{"compound": "NaNbO3", "space_group": "Pnma", "measured": "NaNbO3 (Pbcm): formation enthalpy -1315.9 kJ/mol (298 K)", "method": "r2SCAN", "formation energy [eV per atom]": -2.75}
{"compound": "orthorhombic ReCu2Br6", "space_group": "Pnn2", "method": "r2SCAN+rVV10", "formation energy [eV per atom]": -0.37}
{"compound": "orthorhombic MnMg2N2", "space_group": "Immm", "method": "r2SCAN+rVV10", "formation energy [eV per atom]": -0.84}
{"compound": "monoclinic Pd3Mg9Sr", "space_group": "C2/m", "method": "r2SCAN", "formation energy [eV per atom]": -0.36}